DFT results

Q: What does B3LYP-D4/C-PCM with 12 explicit outer waters give for aqueous [Au(C2H6NO)(H2O)2]²⁺ (square planar, singlet, ligand bound by 1 alcohol O and 1 amine N; ligand, in any protonation state: ethanolamine)?
A: The d_mean(Au–O_alc) is 1.974 Å, the d_av(Au–N_amine) is 2.025 Å, the d_avg(Au–OH₂) is 2.047 Å, the number of H-bonds donated to outer-shell waters is 6 and the number of H-bonds accepted by the solute from the outer waters is 1.